DFT results

When W6Mo (Fmmm) (+2% biaxial strain in the (010) plane, other dimensions held) is calculated with PET-OMat-S (machine-learned potential), the E_strain is 25.17 meV per atom and the mean biaxial stress (tension positive) is 11.91 GPa. When SiO2 (Cc, no. 9) (-1.2% uniaxial deformation along [010]) is calculated with DFT-r2SCAN, the E_strain is 0.574 meV per atom and the σ (uniaxial, tension positive) is -0.590 GPa. We ran PET-OMAD-S (machine-learned potential) on a two-dimensional (2D) nanosheet of PbO (-1.2% in-plane uniaxial strain perpendicular to the shortest lattice vector) and found that its E_strain is 0.240 meV per atom and its in-plane uniaxial stress (+ tensile, − compressive) is -0.196 N/m. We ran DFT-PBE on double perovskite Ca2TiSiO6 (+1.2% uniaxial deformation along [001]) and found that its E_strain is 1.137 meV per atom and its σ (uniaxial, tension positive) is 3.054 GPa. When Li2MgPb (P6_3/mmc, no. 194) (+2.4% biaxial (10-10) strain at constant perpendicular cell length) is calculated with DFT-PBEsol, the E_strain is 4.589 meV per atom and the mean biaxial stress (tension positive) is 1.432 GPa. When W3MoO12 (Pmm2, no. 25) (+2.4% uniaxial deformation along [010]) is calculated with PET-OMAD-S (machine-learned potential), the E_strain is 5.023 meV per atom and the σ (uniaxial, tension positive) is 4.873 GPa. When NiCu4 (R-3m, no. 166) (-1.2% uniaxial deformation along [0001]) is calculated with MEAM (force field), the E_strain is 1.200 meV per atom and the σ (uniaxial, tension positive) is -2.750 GPa. When Mg3ZnO4 (Cmmm, no. 65) ((001) biaxial strain, ε = +1.2%) is calculated with AM05, the E_strain is 2.824 meV per atom and the mean biaxial stress (tension positive) is 3.966 GPa. When PbSi4CGe4 (Imm2, no. 44) (+3% biaxial (001) strain at constant perpendicular cell length) is calculated with DFT (LDA), the E_strain is 19.89 meV per atom and the mean biaxial stress (tension positive) is 5.137 GPa. When Mg2SnS4 (Pnma, no. 62) (+2.4% [010] uniaxial strain, lateral dimensions fixed) is calculated with MACE-MPA-0 (machine-learned potential), the E_strain is 3.113 meV per atom and the σ (uniaxial, tension positive) is 1.818 GPa. When YNbO4 (P2_1/c, no. 14) ((001) biaxial strain, ε = +1.2%) is calculated with MACE-MPA-0 (machine-learned potential), the E_strain is 3.251 meV per atom and the mean biaxial stress (tension positive) is 3.150 GPa. We ran DFT-PBEsol on Co2GeSi (P2_1, no. 4) (+1% uniaxial deformation along [100]) and found that its E_strain is 0.833 meV per atom and its σ (uniaxial, tension positive) is 2.405 GPa. We ran DFT-PBEsol on Mg2Cd2HgS5 (R3m, no. 160) (-2.25% uniaxial deformation along [0001]) and found that its E_strain is 2.540 meV per atom and its σ (uniaxial, tension positive) is -1.449 GPa. We ran revPBE on WMoO6 (Amm2) (-1% biaxial strain in the (001) plane) and found that its E_strain is 2.373 meV per atom and its mean biaxial stress (tension positive) is -2.574 GPa. We ran CHGNet 0.3.0 (machine-learned potential) on B20 RuSi ((001) biaxial strain, ε = +0.75%) and found that its E_strain is -8.517 meV per atom and its mean biaxial stress (tension positive) is 0.415 GPa. We ran DFT-r2SCAN on Na2Si2O5 (P4/mmm, no. 123) ((100) biaxial strain, ε = +1%) and found that its E_strain is -1.110 meV per atom and its mean biaxial stress (tension positive) is -2.122 GPa.